Calculated properties

Q: What does r²SCAN give for Ag2MgGeTe4 (space group I-4)?
A: The lattice thermal conductivity along a at 300 K by the Boltzmann equation in r2SCAN is 1.04 W/(m K), the lattice thermal conductivity along b at 300 K by the Boltzmann equation in r2SCAN is 1.04 W/(m K), the lattice thermal conductivity along c at 300 K by the Boltzmann equation in r2SCAN is 1.03 W/(m K), the free path beyond which half of the heat is carried at 300 K by the Boltzmann equation in r2SCAN is 51.5 nm, the mean lattice thermal conductivity with one isotope of each element at 300 K by the Boltzmann equation in r2SCAN is 1.04 W/(m K) and the share of the heat-carrying phonons' scattering that is by four-phonon collisions at 300 K by the Boltzmann equation in r2SCAN is 24.6 %.

Task: estimate the r²SCAN result for the (110) facet of cerium beryllium aluminum oxide (Ce3Be3Al2O12) (space group Ia-3d).
Answer: surface energy 1.73 J/m2

Task: estimate the r²SCAN result for SnPbZn12Nd4Ge4 (space group Pm).
Answer: volume 19.6 Å³/atom

Task: estimate the r²SCAN result for the (11-22) SrSiTeO6 surface (space group P312).
Answer: surface energy 1.05 J/m2

Task: estimate the r²SCAN result for Ta4N5 (space group I4/m).
Answer: bulk modulus 313 GPa

Q: What does HSE give for O'3-NaNiO2 (space group C2/m)?
A: The frequency of the strongest Raman line in HSE06 is 607 cm⁻¹, the scattering efficiency of the strongest Raman line above 50 cm⁻¹ in HSE06 is 562.3 10⁻⁹ per cm and steradian, the scattering efficiency of all the Raman lines above 50 cm⁻¹, longitudinal ones aside, in HSE06 is 673.3 10⁻⁹ per cm and steradian, the share of the strongest Raman line in the spectrum's area, in HSE06 is 84 % and the highest vibration at Γ, without the longitudinal shift, in HSE06 is 638 cm⁻¹.

Task: estimate the r²SCAN result for barium lutetium oxide (BaLu2O4) (space group Cmcm).
Answer: magnetic moment 0.00 μB/atom

Task: estimate the HSE result for Na2CoF4 (space group Pbam).
Answer: highest vibration at Γ, without the longitudinal shift, in HSE06 451 cm⁻¹, strength of the strongest infrared line in HSE06 275 km/mol per formula unit, strength per volume of all the infrared lines in HSE06 13.88 km/mol per Å³, share of the strongest infrared line in the strength of all, in HSE06 23 % and frequency of the strongest infrared line in HSE06 267 cm⁻¹

Task: estimate the derived from first-order quasi-harmonic phonons in HSE06 (with r2SCAN's k-mesh correction) result for Mg4P6N12Te (space group P63mc).
Answer: thermoelastic relaxation strength at 300 K by HSE06 0.53 parts per thousand

Experiment gives CaWO4 (I41/a) a thermal conductivity of 4.6 W/(m K) (single crystal).
Q: What does HSE give for calcium tungsten oxide (CaWO4) (space group I41/a)?
A: The lattice thermal conductivity along a at 300 K by the Boltzmann equation in HSE06 is 2.41 W/(m K), the lattice thermal conductivity along b at 300 K by the Boltzmann equation in HSE06 is 2.41 W/(m K), the lattice thermal conductivity along c at 300 K by the Boltzmann equation in HSE06 is 2.30 W/(m K), the free path beyond which half of the heat is carried at 300 K by the Boltzmann equation in HSE06 is 7.5 nm, the mean lattice thermal conductivity with one isotope of each element at 300 K by the Boltzmann equation in HSE06 is 2.38 W/(m K) and the share of the heat-carrying phonons' scattering that is by four-phonon collisions at 300 K by the Boltzmann equation in HSE06 is 5.9 %.

Task: estimate the r²SCAN result for ZnAgSiTe3 (space group P21/c).
Answer: volume 30.9 Å³/atom

Q: What does r2SCAN+rVV10 give for lanthanum oxide (La4O) (space group Pm-3m)?
A: The calculated band gap is 0.00 eV.

Q: What does Boltzmann equation in r2SCAN+U, with Na's mass set to 7 give for sodium copper oxide (NaCuO2) (space group Cmcm) (temperature: 300, mass of: Na, mass: 7.0)?
A: The mean lattice thermal conductivity at 300 K by the Boltzmann equation in r2SCAN+U, with one element's mass changed is 13.83 W/(m K), the lattice thermal conductivity in its best direction at 300 K by the Boltzmann equation in r2SCAN+U, with one element's mass changed is 29.59 W/(m K), the lattice thermal conductivity in its worst direction at 300 K by the Boltzmann equation in r2SCAN+U, with one element's mass changed is 5.33 W/(m K), the ratio of the best direction's lattice thermal conductivity to the worst's at 300 K by the Boltzmann equation in r2SCAN+U, with one element's mass changed is 5.55, the mean lattice thermal conductivity with one isotope of each element at 300 K by the Boltzmann equation in r2SCAN+U, with one element's mass changed is 13.96 W/(m K) and the mean width of the phonons, as a share of their frequency, at 300 K by the Boltzmann equation in r2SCAN+U, with one element's mass changed is 3.40 %.

Q: What does r2SCAN+rVV10 give for the (121) facet of copper platinum oxide (CuPt3O4) (space group Pmna)?
A: The surface energy is 1.48 J/m2.

Task: estimate the HSE result for Cu3Zn2AsO6 (space group R-3c).
Answer: calculated least direct gap 2.04 eV

Task: estimate the r²SCAN result for the (001) HBO2 surface (space group P21).
Answer: ionization potential 8.33 eV